Task: estimate the HSE06 result for the B_N–Al_B center in h-BN (at the measured lattice, charge -1, spin 1/2, about Cs symmetry, nucleus: B with 3 B at 1.62 to 1.82 Å and 1 Al at 1.91 Å, part of the defect and with the most spin) (remark: in a test radical the isotropic part was over 25% off the all-electron value).
Answer: principal ¹¹B hyperfine coupling constant of smallest magnitude 128 MHz, intermediate-magnitude principal value of the ¹¹B hyperfine tensor 130 MHz, boron-11 HFC principal value (largest in magnitude) 226 MHz and core spin-polarisation contribution to the ¹¹B Fermi contact term -39.2 MHz